DFT results

formula; space group; system; functional; remark; result
bare (111) slab of bixbyite-phase In2O3; -; "C atom (in C2H3O2; bonded to 3 H and C) of reacted acetic acid (split into C2H3O2 (on In) and H (on O)), adsorbed at a surface density of 0.56 × 10¹⁴ per cm²"; HSE06 ΔSCF on r2SCAN+rVV10 geometries; other products may be lower; C 1s binding energy (referenced to the vacuum level of the adsorbate-free surface, calibrated to one measured line) 290.78 eV
diamond cubic Si; Fd-3m; S on Si's site, charge +1, 1 unpaired electron; HSE06; from a small supercell, whose images affect the defect strongly; "on-site force constant of S along the softest direction 4.9 eV/Å²; intermediate principal value of the onsite force-constant tensor Φ_ii of the sulfur atom 4.9 eV/Å²; largest eigenvalue of the on-site force-constant matrix of S 7.2 eV/Å²"
Ir; No. 225; As substituting for Ir at the (111) coherent twin boundary; r²SCAN; not checked against measurements; segregation energy at the site closest to the fault plane (negative = bound) -0.155 eV
CH3N(CH2)CHC(CH2)O* → CH3NCHC(CH2)O* + CH2* on Ni-terminated δ-Ni2Si(100) (lattice parameters b < a < c); -; -; harmonic transition-state theory on rev-vdW-DF2; this method missed its lab check on barriers; "log₁₀ of the forward rate constant k_f (s⁻¹) at 200 °C 2.1; log₁₀ of the forward rate constant k_f (s⁻¹) at 300 °C 4.0; log₁₀ of the forward rate constant k_f (s⁻¹) at 400 °C 5.4; log₁₀(k_−1/s⁻¹), reverse step, per site with θ = 1 for each reacting adsorbate, T = 300 °C 2.1"
non-crystalline InGaZnO4; -; "O atom (bonded to 3 In and 1 Zn; 3.44 Å from the defect) at an O vacancy holding one H (charge -1; as H on metal; the missing O was bonded to 1 In, 2 Ga and 1 Zn; nearest metals Ga at 1.8 Å, Ga at 2.1 Å, In at 2.3 Å, Zn at 2.4 Å and In at 3.7 Å)"; LAK on r2SCAN geometries; "such values missed their lab check; a learned potential made the glass; metals trap two of the electrons, and in HSE06 such forms are almost never as stable as charge +1"; ¹⁷O quadrupolar coupling constant C_Q 2.64 MHz
the reaction Mo(C6H6)2* + O* → Mo(cyclo[CCHCHCHCHCH])(C6H6)* + OH* on Mo(321); -; -; RPBE//rev-vdW-DF2; -; reaction barrier referenced to the separately adsorbed reactants 2.10 eV
W grown pseudomorphically on Zn(0001); -; θ = 2 ML; r2SCAN+rVV10; -; "E_vac − E_F 5.73 eV; d_min(first layer–Zn_sub) 2.79 Å; Bader atomic charge averaged over the first layer 0.08 e; unsigned Hirshfeld spin moment per atom in the outermost layer 0.00 Bohr magnetons; d-band center of the top layer relative to the Fermi level 0.05 eV"
the gas-phase dissociative electron attachment e⁻ + Sn(SH) → Sn⁻ + SH; -; -; B2GP-PLYP-D3(BJ)//ωB97X-D3(BJ); not checked against measurements; minimum energy thermochemically required for the reaction at 0 K 1.87 eV
an isolated pair of neutral Al and Bi atoms; -; lowest electronic state found, relative to the separate atoms; scalar-relativistic MP2; not checked against measurements; "E_int at R = 0.5 Å 1619.7 eV; E_int at R = 0.6 Å 920.0 eV; E_int at R = 0.7 Å 560.3 eV; E_int at R = 0.8 Å 348.7 eV; E_int at R = 0.9 Å 217.6 eV"
Zr(Hf) substitutional point defect at the 180° domain wall with (010) wall plane in FE orthorhombic Pca2_1 HfO2; -; tetragonal mode in phase across the wall, in-register polar layers, 0 charge state, defect position (0, 0, 0) in nonpolar parent cell units, one defect every 53 Å² of wall; r2SCAN+rVV10; -; "shortest zirconium bond at the most stable domain-wall position 2.03 Å; net Bader charge of Zr at its preferred position at the wall 2.70 e; smallest Zr bond length, lower-energy domain 2.03 Å; Bader charge on Zr in the energetically favoured domain 2.69 e"
SiH3Cl* → SiH3* + Cl* on the Si-terminated tetragonal MoSi2(112) surface; -; -; optB88-vdW//rev-vdW-DF2; the same calculation in rev-vdW-DF2 missed its lab check; "activation energy (E_a) relative to the adsorbed reactant state 0.41 eV; saddle-point energy with respect to the gaseous reactant 0.01 eV"
Q³ α-cristobalite SiO2(101) surface (4.9 SiOH nm⁻²); -; band of the torsion of OH bonded to Si (2 modes per cell) at the reacting site after the step O-SiH2I* + H2O → O-SiH2(OH)* + HI (earlier: SiH2I2 binds at O-H and loses I as HI), computational cell 1.6 nm² in area; r2SCAN+rVV10; "not checked against measurements; the product may have lower forms; less sure, as it couples to atoms that were held"; infrared intensity per cell for polarization perpendicular to the surface 47 km/mol
the gas-phase dissociative ionization e⁻ + GaMe3(OH2) → GaMe2(OH2) + CH3⁺ + 2 e⁻; -; -; r2SCAN-D4//ωB97X-D3(BJ); not checked against measurements; minimum energy thermochemically required for the reaction at 0 K 13.21 eV
t-phase HfO2 (P42/nmc) with 3.12% Sr (cation-site basis) and 1.56% compensating O vacancies (O-site basis); -; in-plane lattice fixed to the polar phase's (111) plane at +3% biaxial strain, most stable orientation of this phase, one Hf31SrO63 special quasirandom structure; PBEsol; "not checked against measurements; the tetragonal cell is distorted, and is tetragonal only on average"; orientationally averaged ε_∞ 5.05
NiAl; No. 221; (100) biaxial tension, equal in-plane strains, zero out-of-plane normal stress; RPBE; past the first instability in r2SCAN; "in-plane Cauchy stress (σ_1 + σ_2)/2 under 8% biaxial strain 12.8 GPa; in-plane Cauchy stress (σ_1 + σ_2)/2 under 10% biaxial strain 15.7 GPa; in-plane Cauchy stress (σ_1 + σ_2)/2 under 12% biaxial strain 18.3 GPa; in-plane Cauchy stress (σ_1 + σ_2)/2 under 14% biaxial strain 20.5 GPa; in-plane Cauchy stress (σ_1 + σ_2)/2 under 16% biaxial strain 22.3 GPa; in-plane Cauchy stress (σ_1 + σ_2)/2 under 18% biaxial strain 23.6 GPa"
hydrogen-passivated Si0.5Ge0.5(100)-2×1 surface with a single H bonded to every dimer atom; -; "etch step (*Si)2SiF2 + HF(g) + H2O(g) → (*Si)SiF3 + *SiH + H2O(g) (HF breaking the Si-Si back bond, with H2O as the proton's relay; once the site has reacted with 1 HF), reacting Si initially bonded to two F (1.60, 1.61 Å) and two Si (2.34, 2.35 Å), breaking the 2.35 Å bond, cell area 1.22 nm²"; HSE06-D3(BJ)//r2SCAN+rVV10; "its k-points omit Γ, so the gap may be too wide; one random arrangement of the alloy"; E_LUMO − E_vac of the slab (after the step, any gaseous product desorbed) -3.37 eV